First-principles data

Compound	Symmetry	Case	Method	Remark	Surface energy σ [J/m²]
Be6NiZn	R-3m, no. 166	(11-20) surface, t_film = 9.2 Å	HSE06	doubtful: it includes the strain energy of another functional's geometry	1.8
Zr3FeAl3Si2	P-62m, no. 189	(10-10) surface, t_film = 5.7 Å	PBEsol	-	1.8
Ta5Mo	C2/m, no. 12	(100) surface, t_film = 9.8 Å	PBEsol	-	2.9
Y5Au4Al	P4/mmm, no. 123	(101) surface, t_film = 10.5 Å	PBEsol	-	1.5
Co5Ga6	Immm, no. 71	(001) surface, t_film = 18.0 Å	r2SCAN	-	1.6
YScPd2Ga2	P-3m1	(11-20) surface, 8.8 Å film	WC	doubtful: it includes the strain energy of another functional's geometry	1.7
La5P4Sb	C2/m	(100) surface, 18.6 Å film	vdW-DF-cx	doubtful: it includes the strain energy of another functional's geometry	1.6
CrFeCo2	I-4m2, no. 119	(100) surface, t_film = 5.2 Å	MACE-MPA-0 (machine-learned potential)	-	2.6
Cs2TlMnCl6	Fm-3m, no. 225	(110) surface, t_film = 7.5 Å	LDA	doubtful: it includes the strain energy of another functional's geometry	0.3
HfCuSiAs	P4/nmm	(100) surface, 7.2 Å film	r2SCAN	-	1.8
Mg3BN3	P63/m, no. 176	(0001) surface, t_film = 6.7 Å	PET-OMat-S (machine-learned potential)	-	0.6
Y5AgIn4	P4/mmm, no. 123	(110) surface, t_film = 10.0 Å	r2SCAN	-	0.9
CuGeP2	I-42d	(110) surface, 3.7 Å film	r2SCAN	-	0.8
In3Al2P2As3	Imm2, no. 44	(100) surface, t_film = 6.2 Å	r2SCAN	-	0.8
VRh	P4/mmm	(110) surface, 15.3 Å film	r²SCAN+rVV10	-	3.1
Fe2Co2Ni	I4mm, no. 107	(100) surface, t_film = 3.7 Å	HSEsol	doubtful: it includes the strain energy of another functional's geometry	2.4